DFT results

1. TaZn8 (I4/mmm), (100) surface, 16.3 Å film: MS-B86bl vacuum work function 4.15 eV
2. Pd2Pt4V (C2/m, no. 12), (100) slab, film thickness 8.6 Å: DFT-HSE06 vacuum work function 4.95 eV
3. SnInPt4Ba2 (P-3m1, no. 164), (10-10) slab, film thickness 8.0 Å: DFT-HSE06 vacuum work function 3.36 eV
4. La2C2O, (010)-oriented slab, ca. 9 Å thick, in the ordered crystal's own setting: BLYP vacuum work function 1.72 eV
5. 6R-CaSi2, (11-20) slab, film thickness 3.9 Å: mBEEF vacuum work function 3.79 eV
6. CoIrGe4 (P4/mmm, no. 123), (101) slab, film thickness 10.0 Å: BLYP vacuum work function 4.28 eV
7. CuAg5Au6 (Immm, no. 71), (001) slab, film thickness 18.2 Å: DFT-PBEsol vacuum work function 4.83 eV
8. RuSc6Ge2 (P-62m, no. 189), (10-10) slab, film thickness 6.2 Å: DFT-HSE06 vacuum work function 3.04 eV